formula  symmetry  system  lab value  method  remark  result
pyrite-type GeN₂  -  niobium on the germanium site (NbGe), 1/16 substitution  -  DFT-r2SCAN  doubtful  highest spin moment of any atom 0.548 μB
Fe2Nb2O7  C2/m  (110) surface, 10.0 Å film  -  DFT-r2SCAN  -  highest spin moment of any atom 3.526 μB
cubic perovskite SrFeO3  Pm-3m  -  ordered moment 2.7 μB (perovskite, for Fe, 77 K, helical spin structure)  DFT-HSE06  -  highest spin moment of any atom 3.641 μB
monoclinic MgGaVS₃Se  Cm, No. 8  -  -  DFT-HSE06  -  highest spin moment of any atom 1.895 μB; median photon energy of the optical transitions 6.888 eV
triclinic MgMn₂P₂O₈F₂  P1, No. 1  -  -  BEEF-vdW  -  highest spin moment of any atom 3.702 μB
trigonal Ba₃RuFe₂O₉  P3̄m1, No. 164  -  -  HSEsol  -  highest spin moment of any atom 3.933 μB
rhombohedral NiGaF₆  R3̄, No. 148  (101̄0) slab, 4.2 Å slab  -  DFT (LDA)  -  highest spin moment of any atom 1.944 μB
monoclinic CaCr₂Se₄  P2/m, No. 10  -  -  r²SCAN+rVV10  -  highest spin moment of any atom 3.082 μB